Calculated properties

r²SCAN on r²SCAN+rVV10 geometries gives a surface O atom (bonded to 2 Ga, and to Hf of the adsorbate; 0.2 Å below the adsorbate-free surface's top heavy atom) beside intact adsorbed HfCp(NMe2)3 on clean amorphous InGaZnO₄ surface (adsorption density 0.86 nm⁻²) (remark: one small patch, and a learned potential made the glass) a Bader charge on O in the ground state of -1.30 e and an atoms-in-molecules (AIM) charge on O with the core vacancy present and its charge counted of -0.80 e.
ωB97X-D3(BJ) predicts that gaseous CHF=CH (name: 2-fluorovinyl radical) has a carbon–carbon distance of 1.301 Å, a shortest distance between bonded carbon and hydrogen atoms of 1.076 Å, a max. C-H bond distance of 1.085 Å and a C–F bond length of 1.358 Å.
LDA on r²SCAN geometries gives slip by [10-1] on (010) in HfSi2 [Cmcm] (between atomic planes 1.55 Å apart, axes c < a < b) (remark: not checked against measurements) an unstable stacking energy, atoms relaxed laterally as well as along the fault normal of 1536 mJ/m².
r²SCAN on r²SCAN+rVV10 geometries predicts that a surface Ru atom (bonded to 9 Ru, and to Al of the adsorbate; level with the adsorbate-free surface's top heavy atom; one of 2 alike) beside reacted AlCl3 (split into AlCl2 (on Ru) and Cl (on Ru)) on Ru(0001) (clean surface) (adsorption density 0.99 nm⁻²) (remark: other products may be lower) has a Bader charge on Ru in the ground state of -0.42 e, an atoms-in-molecules (AIM) charge on Ru with the core vacancy present and its charge counted of -0.64 e and a range of initial-state Ru 3d5/2 core-level shifts among like atoms (max − min) of 0.07 eV.
r²SCAN-D4/SMD//B3LYP-D4 with no outer waters gives the aqueous conversion of [MoF3(OH)2(H2O)]⁻ (distorted octahedral, triplet) to [MoF3(OH)2]⁻ (trigonal bipyramidal, triplet) (balanced with H2O(l)) (remark: not checked against measurements) a standard Gibbs free energy change at 25 °C of 5.7 kJ mol⁻¹.
transition-state theory on optB88-vdW//r²SCAN+rVV10 predicts that MoO2Cl2 adsorbed on a full inhibitor layer of bis(dimethylamino)dimethylsilane (bound by SiMe2(NMe2)2 + H* → SiC4H12N* + C2H7N; 2.3 per nm²), less one molecule per cell, on hydroxylated monoclinic ZrO2(-111), with 4.5 bridging OH per nm² (1.33 nm² cell, gas at 10 Pa) (remark: not checked against measurements; with estimated vibrations) has a log10 θ_mol,eq (fractional, non-reactive) at 400 °C of 0.0.
r²SCAN predicts that (111) cleavage through a layer of substitutional Mn on Cu sites in cubic Cu [No. 225] (Mn at the cleaved surface after relaxation, Mn areal density 4.52 nm⁻², i.e. 1 per 4 in-plane primitive cells, uncharged cell, interlayer spacing 2.06 Å at the cut) has a work function φ (of the face with Mn) of 4.65 eV.
rev-vdW-DF2 predicts that the band of the bend of OH bonded to two Hf (the 2nd highest in wavenumber of 5 such; one mode per cell) at the reacting site after the step O-H* + HfCl4 → O-HfCl3* + HCl on hydroxylated monoclinic HfO₂(-111) with terminal and bridging OH densities of 2.3 and 2.3 nm⁻² respectively (A_cell = 1.3 nm²) (remark: not checked against measurements; the product may have lower forms) has a surface-normal component of the infrared intensity per cell of 14 km/mol.
transition-state theory on optB88-vdW//r²SCAN+rVV10 predicts that the reaction N-H* + HfCp(NMe2)3 → N-Hf(C5H5)(NMe2)2* + HNMe2 (HfCp(NMe2)3 = (cyclopentadienyl)tris(dimethylamido)hafnium) at a full inhibitor layer of butylamine (bound by BuNH2 → C4H11N*; 1.7 per nm²) on amorphous Si₃N₄ with 4.3 NH₂ and 4.3 NH per 100 Å² of surface (cell footprint 1.16 nm², gas pressure set to 10 Pa) (remark: not checked against measurements; a spectator ligand has slipped on or left its metal; an unconfirmed saddle; its edge-sharing tetrahedra may be unusually reactive; one patch of a glass that a learned potential made; the separated products may be too high; the slab has a lower form; with estimated vibrations) has a log10(r_net / s⁻¹) per site at 150 °C, competing reactions neglected of -3.3, a log10(r_net / s⁻¹) per site at 250 °C, competing reactions neglected of -3.4 and a log10(r_net / s⁻¹) per site at 350 °C, competing reactions neglected of -3.7.
rev-vdW-DF2 on r²SCAN+rVV10 geometries predicts that Mo single atom + 2 V_S2 (adjacent columns) in free-standing 1H-WS₂ monolayer (remark: not checked against measurements; leaving the opening costs more) has a through-sheet diffusion barrier from where the atom lands of 2.10 eV and an out-of-plane migration barrier through the layer, starting at the deepest site of 2.20 eV.
r²SCAN gives substitutional F on the O site in amorphous Ga-Zn-O (Ga:Zn = 1:2) (original O-site coordination: 1 Ga + 2 Zn at 1.82, 1.92 and 1.99 Å, respectively) (remark: a learned potential made the glass; not checked against measurements; one site in one model; includes a lasting rearrangement of the glass) a (+/−) defect level below the bottom of the conduction band of -0.82 eV.
GGA-PBEsol gives interstitial Li in β-SiC (at the energy minimum of the migration path) (remark: not checked against measurements) a diagonal component of the isotropic elastic dipole tensor, P_11 = P_22 = P_33 (charge state +1, E_F at VBM, positive for lattice expansion) of 6.7 eV.